DFT results

Task: estimate the scalar-relativistic MP2 result for a pair of neutral Ar and I atoms in vacuum (lowest-energy state found, zero impact parameter, as a function of c.m. collision energy) (remark: not checked against measurements).
Answer: r<sub>min</sub> at 1000 eV 0.601 Å and r<sub>min</sub> at 3000 eV 0.4051 Å

Task: estimate the CCSD(T)//ωB97X-D3(BJ) result for the gas-phase dissociative ionization e⁻ + AlMe(vinyl) → Al(vinyl) + CH3⁺ + 2 e⁻ (remark: not checked against measurements).
Answer: thermochemical threshold E<sub>th</sub>(0 K) 11.62 eV

Q: What does r2SCAN with semicore states give for an O atom (bonded to 3 In and 1 Zn at 2.00 to 2.53 Å) in amorphous In-Ga-Zn oxide (In:Ga:Zn = 3:1:1) (defect-free, quenched sample 4) (remark: such values missed their lab check; a learned potential made the glass)?
A: The NQCC C_Q for ¹⁷O is -2.13 MHz.

Task: estimate the HSE06 + Boltzmann transport with a constant mean free path result for Cu3Au-type Ni<sub>3</sub>Sn (cell and coordinates from the r²SCAN meta-GGA) (remark: the same calculation in r2SCAN missed its lab check; the mean Hall coefficient's sign depends on the scattering that is assumed).
Answer: low-field Hall coefficient R<sub>0</sub> at T = 295 K 15.9 ×10⁻¹⁰ m³/C